PBEsol+D3(BJ) run on NaLiSiH6 in F-43m, #216, ε = +1% along [111], all other strain components zero finished: energy relative to the unstrained cell = -0.155 meV/atom, uniaxial stress, positive in tension = 0.665 GPa
PBEsol run on W2MoSi6 in C222, #21, at 5 GPa (remark: without LO-TO splitting) finished: top optical phonon = 435 cm-1
LDA run on Ti2Ag in I4/mmm, #139, ε_[110] = +1.5%, uniaxial finished: computed band gap = 0.00 eV
PBE run on Zr3VB4 in Pm, #6, lattice fixed to that of Ti3VB4 finished: mean distance to the nearest neighbour = 2.033 Å, mean distance from the Zr site to its 7 nearest neighbours = 2.387 Å
r²SCAN+D3(BJ) run on ScAl2B3N6 in P-6m2, #187 finished: volume = 12.6 Å³/atom
PBEsol run on YSc2AlN4 in Cm, #8, +1.5% biaxial strain parallel to (100) (remark: doubtful: the gap is so narrow that the bands may be inverted) finished: hole mass (harmonic mean over directions) = 0.441 m_e
PET-OMat-S (machine-learned potential) run on ordered Ge0.2Si0.8C in P3m1, #156 finished: energy of formation = -0.12 eV/atom
SevenNet-0 (machine-learned potential) run on MnAs2O6 in P-31m, #162, ε_[11-20] = -2.4%, uniaxial finished: volume = 10.9 Å³/atom
rev-vdW-DF2 run on ordered SnTiS0.5Se3.5 in P3m1, #156, ε_[11-20] = +1.6%, uniaxial finished: lattice constant a = 3.697 Å, lattice constant c = 24.05 Å, density = 5.306 g/cm³, mean distance to the nearest neighbour = 2.617 Å, shortest distance from Sn to its first shell of neighbours = 2.696 Å, longest distance from Sn to its first shell of neighbours = 2.710 Å
PET-MAD-S 1.6 (machine-learned potential) run on InSbSeTe2 in Imm2 finished: volume = 29.2 Å³/atom
PBE run on ScInGa2O6 in R3, +2% biaxial strain in the (0001) plane finished: volume = 11.5 Å³/atom
LAK run on Sr2OI2 in Cmmm, #65 finished: computed band gap = 2.94 eV
HSE06@PBE run on ordered Sn0.5Ge1.5SiN4 in Pm, #6, +1.6% biaxial strain parallel to (001) finished: computed smallest direct gap = 3.511 eV
GFN1-xTB (tight binding) run on anatase TiO2 in I41/amd, +3% shear strain between [100] and [001] finished: lowest optical phonon at the zone centre (negative if imaginary) = -105.7 cm⁻¹
PBE run on IrOTe in P3m1 finished: density of states within about 0.2 eV of the Fermi level = 1.171 states/eV per atom, mean Fermi velocity = 2.050 10⁵ m/s, shear modulus (Hill average) = 9.46 GPa, Young's modulus (Hill average) = 26.96 GPa, elastic constant C11 = 108.5 GPa, elastic constant C12 = 97.00 GPa
revPBE run on WMoMnB2 in Cmmm finished: density of states within about 0.2 eV of the Fermi level = 0.443 states/eV per atom, spin polarisation near the Fermi level = -3.80 %, largest spin moment on one atom = 1.940 μB
LDA run on Hf3S4Se2 in P-3m1, #164, +1.5% biaxial strain parallel to (0001) finished: volume = 22.0 Å³/atom
PBE run on WTi3Si4 in Pmm2, #25 finished: longest distance from Ti to its first shell of neighbours = 2.992 Å
LDA run on LiFeF3 in Cmc21, #36, +2.4% biaxial strain parallel to (001) finished: lattice constant a = 2.783 Å, lattice constant b = 15.17 Å, lattice constant c = 4.743 Å, density = 3.973 g/cm³, mean distance to the nearest neighbour = 1.924 Å, shortest distance from F to its first shell of neighbours = 1.860 Å
PBEsol run on TaSn3Se8, 2D slab, strained +1% along both in-plane axes finished: computed band gap = 0.00 eV
PET-OMat-S (machine-learned potential) run on TaWRh6 in P4/mmm, #123 finished: lowest optical phonon at the zone centre (negative if imaginary) = 104.5 cm⁻¹
LDA run on ordered Hf0.5Zr0.5O2 in Pmmn, #59 finished: longest distance from Hf to its first shell of neighbours = 2.312 Å
PW91 run on ordered Sn0.5Si0.5O2 in Cmmm, #65, at 6 GPa finished: volume = 10.0 Å³/atom
PET-MAD-S 1.6 (machine-learned potential) run on LiBaGaF6 in P-31m, #162 finished: shear modulus (Hill average) = 8.49 GPa, Young's modulus (Hill average) = 23.42 GPa, highest zone-centre vibration of the computed cell = 535.6 cm⁻¹, energy relative to the P-31c order = 312.2 meV/atom